Computed values

| formula | system | theory | remark | result |
|---|---|---|---|---|
| the reaction NH2NH* → NH2* + NH* on Rh(100) | - | harmonic transition-state theory on RPBE//rev-vdW-DF2 | - | log10 of the forward rate coefficient in s⁻¹ at 200 °C 9.0; log10 of the forward rate coefficient in s⁻¹ at 300 °C 9.8; log10 of the forward rate coefficient in s⁻¹ at 400 °C 10.4; log10 of the reverse rate coefficient in s⁻¹ per surface site at 300 °C, for unit coverages of the reacting species -4.8 |
| splitting of surface-bound CH3CH(CH3)OH into surface-bound CH3CH(CH2)OH and one H adatom on Ru(0001) with C6H5C2H5 preadsorbed at an areal density of 1.3 nm⁻² | 1.59 nm² cell, PhEt: ethylbenzene | harmonic transition-state theory on RPBE//rev-vdW-DF2 | may be too fast, as any rise to the separated fragments isn't counted; the reactant is unbound in this method, so this means little | log10 of the forward rate coefficient in s⁻¹ at 200 °C 3.5; log10 of the forward rate coefficient in s⁻¹ at 300 °C 5.1; log10 of the forward rate coefficient in s⁻¹ at 400 °C 6.2 |
| the reaction CH3CH2OH* → CH2CH2OH* + H* on Mo(110) precovered with 2.3 (Cp) per nm² | 1.75 nm² cell | harmonic transition-state theory on r²SCAN+rVV10//rev-vdW-DF2 | the same calculation in rev-vdW-DF2 missed its lab check on clean surfaces' barriers | log10 of the forward rate coefficient in s⁻¹ at 200 °C 4.7; log10 of the forward rate coefficient in s⁻¹ at 300 °C 6.0; log10 of the forward rate coefficient in s⁻¹ at 400 °C 6.9; log10 of the reverse rate coefficient in s⁻¹ per surface site at 300 °C, for unit coverages of the reacting species 1.4 |
| the reaction IrF4* → IrF3* + F* on Ir(100) | - | harmonic transition-state theory on optB88-vdW//rev-vdW-DF2 | the same calculation in rev-vdW-DF2 missed its lab check on barriers | log10 of the forward rate coefficient in s⁻¹ at 200 °C 9.4; log10 of the forward rate coefficient in s⁻¹ at 300 °C 10.1; log10 of the forward rate coefficient in s⁻¹ at 400 °C 10.5; log10 of the reverse rate coefficient in s⁻¹ per surface site at 300 °C, for unit coverages of the reacting species 4.4 |